{"compound": "SnSi₂Ge₃", "space_group": "Imm2, No. 44", "method": "DFT-PBEsol", "bulk modulus [GPa]": 70}